First-principles data

[ωB97X-D3(BJ)] the gas-phase silylation MoH2Cp2 + SiHCl3 → MoH(SiCl3)Cp2 + H2: activation entropy at 298 K and 1 bar (from separated reactants, singlet path) = -159.3 J/(mol K), zero-point contribution to the activation enthalpy (from separated reactants, singlet path) = -8.0 kJ/mol
[ωB97X-D3(BJ)] metathesis reaction Al(C2H5)3 + SiCl(CH3)3 → Al(C2H5)2Cl + Si(CH2CH3)(CH3)3 in the gas phase: activation entropy at 298 K and 1 bar (from separated reactants, singlet path) = -201.9 J/(mol K), zero-point contribution to the activation enthalpy (from separated reactants, singlet path) = 9.8 kJ/mol
[ωB97X-D3(BJ)] homogeneous gas-phase protolytic reaction between SiHCl3 and HBr producing SiBrCl3 and H2: activation entropy at 298 K and 1 bar (from separated reactants, singlet path) = -137.4 J/(mol K), zero-point contribution to the activation enthalpy (from separated reactants, singlet path) = 0.1 kJ/mol
[ωB97X-D3(BJ)] gas-phase protolysis NiCp2 + CH3CH2OH → Ni(CH3CH2O)Cp + CpH: activation entropy at 298 K and 1 bar (from separated reactants, triplet path) = -154.6 J/(mol K), zero-point contribution to the activation enthalpy (from separated reactants, triplet path) = -8.9 kJ/mol
[ωB97X-D3(BJ)] protolysis reaction GaF3(g) + CH3C(O)OH(g) → Ga(CH3C(O)O)F2(g) + HF(g): activation entropy at 298 K and 1 bar (from separated reactants, singlet path) = -158.4 J/(mol K), zero-point contribution to the activation enthalpy (from separated reactants, singlet path) = -0.1 kJ/mol
[ωB97X-D3(BJ)] metathesis reaction BBr3 + SiH2I2 → BBr2I + SiH2BrI in the gas phase: activation entropy at 298 K and 1 bar (from separated reactants, singlet path) = -177.2 J/(mol K), zero-point contribution to the activation enthalpy (from separated reactants, singlet path) = 1.7 kJ/mol
[ωB97X-D3(BJ)] bimolecular oxidative-addition reaction between CoH(PF3)3(g) and SiH2Cl2(g) producing CoH(SiH2Cl)Cl(PF3)3(g): activation entropy at 298 K and 1 bar (from separated reactants, singlet path) = -200.7 J/(mol K), zero-point contribution to the activation enthalpy (from separated reactants, singlet path) = 5.7 kJ/mol
[ωB97X-D3(BJ)] gas-phase protolysis Ni(CH2CHCH2)Cp + HBr → NiCpBr + CH3CHCH2: activation entropy at 298 K and 1 bar (from separated reactants, triplet path) = -109.1 J/(mol K), zero-point contribution to the activation enthalpy (from separated reactants, triplet path) = -3.3 kJ/mol
[ωB97X-D3(BJ)] gas-phase protolysis Ni(CH2CHCH2)Cp + HN(CH3)2 → Ni(N(CH3)2)Cp + CH3CHCH2: activation entropy at 298 K and 1 bar (from separated reactants, singlet path) = -177.3 J/(mol K), zero-point contribution to the activation enthalpy (from separated reactants, singlet path) = -9.1 kJ/mol
[ωB97X-D3(BJ)] metathesis reaction Sn(CH3)4 + SiH2Cl2 → Sn(CH3)3Cl + SiH2ClCH3 in the gas phase: activation entropy at 298 K and 1 bar (from separated reactants, singlet path) = -183.8 J/(mol K), zero-point contribution to the activation enthalpy (from separated reactants, singlet path) = 9.5 kJ/mol
[ωB97X-D3(BJ)] gas-phase abstraction from Ti(CH3)Cl3 by atomic oxygen to form Ti(CH2)Cl3 and OH: activation entropy at 298 K and 1 bar (from separated reactants, triplet path) = -107.5 J/(mol K), zero-point contribution to the activation enthalpy (from separated reactants, triplet path) = -15.9 kJ/mol
[ωB97X-D3(BJ)] the gas-phase protolysis GeClF3 + HF → GeF4 + HCl: activation entropy at 298 K and 1 bar (from separated reactants, singlet path) = -139.1 J/(mol K), zero-point contribution to the activation enthalpy (from separated reactants, singlet path) = -2.4 kJ/mol
[ωB97X-D3(BJ)] the gas-phase protolysis WF6 + HBr → WBrF5 + HF: activation entropy at 298 K and 1 bar (from separated reactants, singlet path) = -129.7 J/(mol K), zero-point contribution to the activation enthalpy (from separated reactants, singlet path) = 1.6 kJ/mol
[ωB97X-D3(BJ)] homogeneous gas-phase protolytic reaction between WBr4F and HF producing WBr3F2 and HBr: activation entropy at 298 K and 1 bar (from separated reactants, doublet path) = -142.5 J/(mol K), zero-point contribution to the activation enthalpy (from separated reactants, doublet path) = -4.5 kJ/mol
[ωB97X-D3(BJ)] gas-phase abstraction reaction of SiH(CH3)3 with NH2 to give Si(CH3)3 and NH3: activation entropy at 298 K and 1 bar (from separated reactants, doublet path) = -108.3 J/(mol K), zero-point contribution to the activation enthalpy (from separated reactants, doublet path) = 1.0 kJ/mol
[ωB97X-D3(BJ)] gas-phase reaction Mo(cyclo[CH2CHCHCHCHCHCH])(CO)2 + Si(OH)(CH3)(OSiH3)2 → MoH(cyclo[CH2CHCHCHCHCHCH])(OSi(CH3)(OSiH3)2)(CO)2, second reactant: a molecular model of a silanol beside a methyl; surface modeled: a low-k organosilicate: activation entropy at 298 K and 1 bar (from separated reactants, singlet path) = -212.3 J/(mol K), zero-point contribution to the activation enthalpy (from separated reactants, singlet path) = -6.4 kJ/mol
[ωB97X-D3(BJ)] homogeneous gas-phase protolytic reaction between Nb(OH)2Cl3 and H2O producing Nb(OH)3Cl2 and HCl: activation entropy at 298 K and 1 bar (from separated reactants, singlet path) = -144.5 J/(mol K), zero-point contribution to the activation enthalpy (from separated reactants, singlet path) = -4.3 kJ/mol
[ωB97X-D3(BJ)] the gas-phase protolysis Al(CH3)ClI + HI → AlClI2 + CH4: activation entropy at 298 K and 1 bar (from separated reactants, singlet path) = -157.4 J/(mol K), zero-point contribution to the activation enthalpy (from separated reactants, singlet path) = 0.9 kJ/mol
[ωB97X-D3(BJ)] gas-phase abstraction Co(Me-amd)2 + H → Co(CH3NC(CH3)NCH2)(Me-amd) + H2, Me-amd: N,N'-dimethylacetamidinate (remark: spin-contaminated): activation entropy at 298 K and 1 bar (from separated reactants, triplet path) = -122.9 J/(mol K), zero-point contribution to the activation enthalpy (from separated reactants, triplet path) = 5.3 kJ/mol
[ωB97X-D3(BJ)] gas-phase insertion pathway from SiH(CH3)3 + GeH2 to CH3Si(CH3)2GeH3: activation entropy at 298 K and 1 bar (from separated reactants, singlet path) = -145.9 J/(mol K), zero-point contribution to the activation enthalpy (from separated reactants, singlet path) = 7.3 kJ/mol
[ωB97X-D3(BJ)] protolysis reaction MoBr4(g) + CH3CH(CH3)OH(g) → Mo(CH3CH(CH3)O)Br3(g) + HBr(g): activation entropy at 298 K and 1 bar (from separated reactants, triplet path) = -169.9 J/(mol K), zero-point contribution to the activation enthalpy (from separated reactants, triplet path) = -11.2 kJ/mol
[ωB97X-D3(BJ)] metathesis reaction WBr5 + SiH2I2 → WBr4I + SiH2BrI in the gas phase: activation entropy at 298 K and 1 bar (from separated reactants, doublet path) = -197.3 J/(mol K), zero-point contribution to the activation enthalpy (from separated reactants, doublet path) = 2.6 kJ/mol
[ωB97X-D3(BJ)] metathesis reaction WOF4 + Ga(CH3)3 → WO(CH3)F3 + Ga(CH3)2F in the gas phase: activation entropy at 298 K and 1 bar (from separated reactants, singlet path) = -171.7 J/(mol K), zero-point contribution to the activation enthalpy (from separated reactants, singlet path) = 6.5 kJ/mol
[ωB97X-D3(BJ)] gas-phase ligand exchange MoHCp(CO)3 + Zn(C2H5)2 → Mo(C2H5)Cp(CO)3 + ZnH(C2H5): activation entropy at 298 K and 1 bar (from separated reactants, singlet path) = -196.2 J/(mol K), zero-point contribution to the activation enthalpy (from separated reactants, singlet path) = -1.5 kJ/mol
[ωB97X-D3(BJ) (ωB97X-V for some structures)] gas-phase reaction MoO2Br2 + Si(NH2)4 → MoO2(NH2)Br + SiBr(NH2)3, second reactant: a molecular model of an amino group; surface modeled: silicon nitride (remark: another of the model's groups binds in the highest saddle, which may lie too low): activation entropy at 298 K and 1 bar (from separated reactants, singlet path) = -202.5 J/(mol K), zero-point contribution to the activation enthalpy (from separated reactants, singlet path) = 12.3 kJ/mol
[ωB97X-D3(BJ)] homogeneous gas-phase protolytic reaction between ZrF4 and HBr producing ZrBrF3 and HF: activation entropy at 298 K and 1 bar (from separated reactants, singlet path) = -130.3 J/(mol K), zero-point contribution to the activation enthalpy (from separated reactants, singlet path) = 0.5 kJ/mol
[ωB97X-D3(BJ)] the gas-phase ligand exchange Ru(acac)2(CO)2 + SiH(CH3)3 → RuH(acac)(CO)2 + Si(CH3)3(OC(CH3)(CHC(CH3)(O))), acac: acetylacetonate: activation entropy at 298 K and 1 bar (from separated reactants, singlet path) = -187.3 J/(mol K), zero-point contribution to the activation enthalpy (from separated reactants, singlet path) = 3.8 kJ/mol
[ωB97X-D3(BJ)] gas-phase protolysis NbCp(CO)4 + HCl → NbCl(CO)4 + CpH: activation entropy at 298 K and 1 bar (from separated reactants, singlet path) = -145.7 J/(mol K), zero-point contribution to the activation enthalpy (from separated reactants, singlet path) = 2.1 kJ/mol
[ωB97X-D3(BJ)] homogeneous gas-phase protolytic reaction between Ru(CH3O)F4 and CH3OH producing Ru(CH3O)2F3 and HF (remark: spin-contaminated): activation entropy at 298 K and 1 bar (from separated reactants, doublet path) = -185.5 J/(mol K), zero-point contribution to the activation enthalpy (from separated reactants, doublet path) = -2.8 kJ/mol
[ωB97X-D3(BJ)] homogeneous gas-phase protolytic reaction between SiH2I2 and CH3CH(CH3)OH producing SiHI2OCH(CH3)2 and H2: activation entropy at 298 K and 1 bar (from separated reactants, singlet path) = -182.4 J/(mol K), zero-point contribution to the activation enthalpy (from separated reactants, singlet path) = -6.1 kJ/mol
[ωB97X-D3(BJ)] the gas-phase ligand exchange SiHBr3 + AlH3 → SiH2Br2 + AlH2Br: activation entropy at 298 K and 1 bar (from separated reactants, singlet path) = -147.8 J/(mol K), zero-point contribution to the activation enthalpy (from separated reactants, singlet path) = 11.1 kJ/mol
[ωB97X-D3(BJ)] homogeneous gas-phase protolytic reaction between WOF3I and HI producing WOF2I2 and HF: activation entropy at 298 K and 1 bar (from separated reactants, singlet path) = -157.9 J/(mol K), zero-point contribution to the activation enthalpy (from separated reactants, singlet path) = 0.1 kJ/mol